DFT results

Ru2RhAl (P2/m) by DFT-r2SCAN => volume per atom 13.6 Å³/atom
Na2Li4AsSb (Pmm2, no. 25) by PET-MAD-S 1.6 (machine-learned potential) => Voigt–Reuss–Hill shear modulus 17.58 GPa, E_VRH 40.91 GPa, Poisson's ratio νH in the Hill approximation 0.164, polycrystalline longitudinal sound velocity 4.030 km/s, polycrystalline transverse sound velocity 2.555 km/s, Debye temperature (elastic) 304.0 K
B3GaP4 (P3m1, no. 156) by DFT-PBEsol => N(E) within ~0.2 eV of EF 0.111 states/eV per atom
Sc2Ru4ZnGa (P4/mmm, no. 123) by DFT-r2SCAN => ρ 8.846 g cm⁻³, average nearest-neighbor distance 2.670 Å, a 4.370 Å, unit-cell edge length c 6.186 Å, average of the 8 shortest interatomic distances from the Ru site 2.677 Å
Sc2Al2GeO8 (C2/m, no. 12) by DFT-HSE06 => calculated Eg 5.37 eV
Sn2Ge3S2Te3 (Cm, no. 8), -1% uniaxial strain along [100] by DFT-HSE06 => mean transverse strain ε_trans 0.175 %
CsKBr2 (R-3m, no. 166) by r²SCAN+SOC => enthalpy of formation -2.08 eV/atom
NbW2Pd3 (P4/mmm, no. 123) by DFT-PBEsol => lowest ω_opt(Γ) (< 0 if imaginary) 73.47 1/cm, ab-plane electron-phonon resistivity at room temperature 14.47 micro-ohm cm, c-axis ρe-ph at room temperature 16.24 micro-ohm cm, λ 0.459, electronic mean free path ℓ at room temperature 7.432 nm
Na3Ag3Sb2 (R-3m, no. 166), +2% uniaxial strain along [0001], other dimensions held by MACE-MPA-0 (machine-learned potential) => strain energy 1.939 meV per atom, axial stress under uniaxial loading (tensile positive) 1.123 GPa
Pd4Zn2AgSn (P4/mmm, no. 123), on the lattice of Pd4Zn2InSn by DFT-HSE06 => N(E) within ~0.2 eV of EF 0.310 states/eV per atom
MgZrIrCo (F-43m, no. 216), +3% biaxial strain in the (110) plane by DFT-PBEsol (remark: without LO-TO splitting) => top zone-centre optical mode 320 1/cm
Mg2CdZn2Se5 (I-4m2, no. 119) by PBEsol+D3(BJ) => calculated Eg 1.30 eV
AgSnSb2 (Cmmm) by DFT-HSE06 => volume per atom 26.1 Å³/atom
YInF6 (Fm-3m) by DFT-HSE06 => volume per atom 19.2 Å³/atom
LiAgIn2Se3S (P1, no. 1) by DFT-r2SCAN => enthalpy of formation -0.81 eV/atom
Ni6GeSi2 (P-62m, no. 189) by DFT-HSE06 (remark: doubtful: it relaxed to a cell whose proportions differ from the given one's by over 8%) => volume per atom 11.2 Å³/atom
KLi2SbSe3S (Cm) by DFT-HSE06 => calculated Eg^dir 2.255 eV
ScIn2YN4 (R3m, no. 160) by DFT-PBEsol => volume per atom 12.6 Å³/atom
LuRhH6 (R-3m), on the lattice of LaRhH6 by DFT-HSE06 => calculated Eg^dir 3.171 eV
CsAlH4 (F-43m) by DFT-PBEsol => static dielectric constant 5.8
PtPd3Ge2Si2 (Amm2, no. 38) by BLYP => N(E) within ~0.2 eV of EF 0.215 states/eV per atom
In4AsSb3 (Pmm2, no. 25), +2% biaxial strain in the (001) plane by vdW-DF2 => volume per atom 38.8 Å³/atom
WMo3 (C2/m, no. 12) by DFT (LDA) => N(E) within ~0.4 eV of EF 0.636 states/eV per atom
YAuF6 (R-3, no. 148) by WC (remark: doubtful: it relaxed to a cell whose proportions differ from the given one's by over 8%) => enthalpy of formation -2.38 eV/atom
MgNi2Al (P4/mmm, no. 123), +1.5% uniaxial strain along [110] by r²SCAN+rVV10 => volume per atom 12.7 Å³/atom
W2RuIr (I4/mmm, no. 139) by optB88-vdW => volume per atom 15.1 Å³/atom
Cs2CaI4 (I4/mmm, no. 139), -0.8% biaxial strain in the (001) plane by DFT-r2SCAN => perpendicular strain ε⊥ along the (001) normal 0.395 %
ScAgCuIn (F-43m, no. 216), +1% biaxial strain in the (001) plane by DFT-HSE06 => calculated Eg 0.00 eV
Co2Al2Si (P-3m1) by DFT-PBEsol => ρ0λ within the basal plane 8.472 10⁻¹⁶ Ω m², c-axis resistivity scaling figure of merit (ρ0λ) 14.29 10⁻¹⁶ Ω m², Poisson's ratio νH in the Hill approximation 0.255, polycrystalline longitudinal sound velocity 7.645 km/s, polycrystalline transverse sound velocity 4.382 km/s, Debye temperature (elastic) 622.1 K
GaAl2PSb2 (P3m1, no. 156), +1.2% biaxial strain in the (0001) plane by DFT-r2SCAN (remark: without LO-TO splitting) => top zone-centre optical mode 424 1/cm
AlInGa4PAs5 (Pmm2, no. 25) by GFN1-xTB (tight binding) => volume per atom 23.5 Å³/atom
NbVPt8 (Cmmm, no. 65) by WC => N(E) within ~0.2 eV of EF 1.028 states/eV per atom